Simulation summary

When Ba1 F4 Pd1 [#140] is calculated with an NMR calculation (GIPAW in r²SCAN-L, calibrated on measured shifts), the mean δ_iso(¹⁹F) is -353 ppm.